| Crystal | Method | Remark | Hopping diffusion barrier E_hop along the next-easiest direction after the easiest [eV] |
|---|---|---|---|
| single H atom adsorbed on clean GaN(10-10) | PBEsol | the same calculation in r2SCAN+rVV10 missed its lab check on barriers; the saddle lies beneath the surface | 2.045 |